formula & space group & case & method & remark & CBM effective mass [m_e] \\
\hline
Mg1 Na2 Se4 Sn1 & I-4, No. 82 & - & GGA-PBEsol & - & 0.24 \\
ordered PbS0.5Se0.5 & P3m1, No. 156 & - & r2SCAN meta-GGA & doubtful & 0.39 \\
chalcopyrite magnesium germanium phosphide & - & - & MGGAC & - & 0.36 \\
ordered Mg0.25Zn0.75Se & Cm, No. 8 & - & vdW-DF & - & 0.13 \\
Pb5Se2S2Te & Immm & - & GAM & doubtful & 0.18 \\
post-aragonite strontium carbonate & - & - & r²SCAN+rVV10 & doubtful & 1.88 \\
Rb1 Se4 Tl1 Y2 & P-6m2, No. 187 & - & r2SCAN meta-GGA & - & 0.72 \\
Cl6 Cs2 Hg1 Pb1 & Fm-3m, No. 225 & - & HSE06 hybrid DFT & - & 0.29 \\
SbGa3Se4Te2 & Cm & +1.6% uniaxial strain along [100] & r2SCAN meta-GGA & doubtful: the differences between the cells may be largely numerical noise or rounding & 0.57 \\
Cl3 H4 P1 Pb1 & R3, No. 146 & - & SCAN+rVV10 & - & 0.38 \\
Cd1 Se3 Zn2 & Cmc21, No. 36 & with the lattice vectors of Zn2CdS3 & r2SCAN meta-GGA & - & 0.14 \\
Na2 S4 Si1 Zn1 & Pc, No. 7 & with the lattice vectors of Ag2ZnSiS4 & DFT-LDA & - & 0.30 \\
Mg2AgAlTe4 & I-42m & -1.5% biaxial strain in the (100) plane, other dimensions held & HSE06 hybrid DFT & - & 0.17 \\
HfZrO4 & P-4m2 & +2.4% biaxial strain in the (001) plane & rev-vdW-DF2 & - & 0.82 \\
Cl1 Cu2 I5 Na4 & C2/m, No. 12 & - & r2SCAN meta-GGA & doubtful & 0.30 \\
As1 F5 Fr2 O1 & I4mm, No. 107 & -0.8% [110] uniaxial strain & MVS & - & 0.69 \\
Br1 C1 N1 & P4/nmm, No. 129 & - & rVV10 & - & 0.67 \\
C30H12O4 & P-1, No. 2 & - & DFT-LDA & doubtful & 3.30 \\
corundum-type Mg4Ta2O9 & P-3c1 & at 3 GPa & GGA-PBEsol & - & 1.10 \\
Al2 Ga1 Lu1 N4 & Cmmm, No. 65 & - & GGA-PBEsol & doubtful & 0.34 \\
Al2Hf2O7 & C2/m & - & r2SCAN meta-GGA & - & 0.60 \\
C7H3F2N & P21/m, No. 11 & at 3 gigapascals & r²SCAN+D3(BJ) & doubtful & 2.02 \\
titanium nitride bromide & R-3m, No. 166 & under biaxial strain of +1.5% in the (0001) plane, other dimensions fixed & r²SCAN+D3(BJ) & - & 1.31 \\
scandium niobate & Cmmm, No. 65 & +1.6% [100] uniaxial strain & r2SCAN meta-GGA & - & 0.85 \\